{"formula": "CuZrGe", "sg": "P6₃/mmc, #194", "xc": "r2SCAN meta-GGA", "resistivity times mean free path, ρλ (along c) [10⁻¹⁶ Ω m²]": 10.24}